With RPBE//r2SCAN+rVV10, we obtain for the reaction O-H* + BCl3 → O-BCl2* + HCl (first ligand exchange) on a-SiO2 surface, OH coverage 4.1 nm⁻² (lateral cell area of 1.45 nm²) (remark: r2SCAN+rVV10 missed its lab check on barriers; one patch of a glass that a learned potential made) a surface reaction barrier from the adsorbed reactant, E_act of 0.35 eV, an apparent barrier referenced to separated reactants of 0.40 eV, a ΔE‡_rev (referenced to an intermediate) of 0.54 eV and an overall reaction barrier, maximum energy rise from any state to a subsequent state, including product desorption of 0.40 eV. With ωB97M-V//r2SCAN+rVV10, we obtain for the etch step (*Si)2(*SiH)Si(OH) + HBr(g) → (*Si)2(*SiH)SiBr + H2O(g) (HBr replacing OH) on Si(100)-(2×1) bearing one H and one OH per dimer, with the OH groups lined up along one side of the row (A = 1.18 nm² per surface cell) (remark: r2SCAN+rVV10 missed its lab check on barriers; a higher saddle may lie on the way; the saddle covers only a later part of the step) an activation energy from the initial state of 0.46 eV, an energy of the TS referenced to the separated reactants of 0.02 eV and an overall activation energy with desorption included, taken as the largest climb from any state to a later one of 0.46 eV. Calculations on the reaction AsH2C(CH3)3(g) → AsHC(CH3)3* + H* (dissociative adsorption; AsHC(CH3)3 goes to the Si atom and H to the Ge atom) at the two atoms of one dimer (bare Si and bare Ge) on H/Si(001)-(2×1), H-covered everywhere but the reaction site (lateral cell area of 2.36 nm²) with RPBE//r2SCAN+rVV10 (remark: r2SCAN+rVV10 missed its lab check on barriers) yield a surface reaction barrier from the adsorbed reactant, E_act of 0.53 eV, an apparent barrier referenced to separated reactants of 0.10 eV and a reverse activation energy of 1.25 eV. Calculations on the reaction MoCl5 → MoCl5* (in which the surface's Si-N bond parts) on a-Si3N4 with an areal density of 4.3 per nm² for NH2 and 4.3 per nm² for NH (slab cell with a surface area of 1.16 nm²) with optB88-vdW//r2SCAN+rVV10 (remark: r2SCAN+rVV10 missed its lab check on barriers; includes a surface proton's move; its edge-sharing tetrahedra may be unusually reactive; one patch of a glass that a learned potential made; the slab has a lower form) yield an ETS − EIS, with the adsorbed state as initial state (IS) of 1.38 eV. Calculations on the etch step *Pt + *OH + HF(g) → *Pt-F + H2O(g) (HF turning OH into H2O; once the site has reacted with 1 HF) on Pt(111), with a quarter layer of O in fcc hollows (2×2) (A = 1.07 nm² per surface cell) with RPBE//r2SCAN+rVV10 (remark: not checked against measurements; a lower path may exist; its electronic state is in doubt) yield a forward activation barrier starting from the adsorbed reactant of 0.06 eV, an energy of the TS referenced to the separated reactants of 0.02 eV, an activation energy of the reverse reaction, measured from the adsorbed products of 0.52 eV and an overall activation energy with desorption included, taken as the largest climb from any state to a later one of 0.69 eV. Calculations on the reaction Ru(dmbd)(CO)3 → Ru(dmbd)(CO)2* + CO* (Ru(dmbd)(CO)3 = tricarbonyl(2,3-dimethylbutadiene)ruthenium) at a full inhibitor layer of butanal (bound by butanal → C4H7O* + ½ H2; 5.6 per nm²), less one molecule per cell, on bare TiN(100) (1.78 nm² cell) with r2SCAN+rVV10 (remark: not checked against measurements; a higher saddle may lie on the way; a spectator ligand has slipped on or left its metal; from a constrained structure, not a true saddle; its electronic state is in doubt) yield an ETS − EIS, with the adsorbed state as initial state (IS) of 2.03 eV. Calculations on the reaction MoOCl3* + H2 → MoHOCl2* + HCl on O-MoOCl3*-bearing amorphous Al2O3 surface with 7.2 OH per nm², made by O-H* + MoOCl4 → O-MoOCl3* + HCl (slab cell with a surface area of 1.11 nm²) with r2SCAN+rVV10 (remark: not checked against measurements; one patch of a glass that a learned potential made; the slab has a lower form) yield an ETS − EIS, with the adsorbed state as initial state (IS) of 1.04 eV, a transition-state energy referenced to the reactants at infinite separation of 0.91 eV, a reaction energy from the separated reactants to the adsorbed products of 0.63 eV, a reaction energy from the separated reactants to the separated products of 1.03 eV and a desorption energy of the gaseous by-product of 0.39 eV. Calculations on the reaction O-H* + InMe3 → O-InMe2* + CH4 (InMe3 = trimethylindium) on amorphous HfO2 with 6.7×10¹⁴ OH/cm² (slab cell with a surface area of 1.19 nm²) with ωB97M-V//r2SCAN+rVV10 (remark: r2SCAN+rVV10 missed its lab check on barriers; one patch of a glass that a learned potential made) yield an ETS − EIS, with the adsorbed state as initial state (IS) of 0.67 eV and a transition-state energy referenced to the reactants at infinite separation of -0.59 eV. With RPBE//r2SCAN+rVV10, we obtain for the reaction Al (second layer) + Si (top layer) → Al (top layer) + Si (second layer) (direct exchange between the top two layers; the two bonded atoms swap places directly, with no adatom or vacancy to help) on clean strained Si(001)-(2×1), ε∥ = −3.0% (lateral cell area of 2.22 nm²) (remark: not checked against measurements; its electronic state is in doubt; the reference surface relaxed to a lower form) a barrier height of 0.88 eV and a ΔE‡_rev (referenced to an intermediate) of 1.47 eV.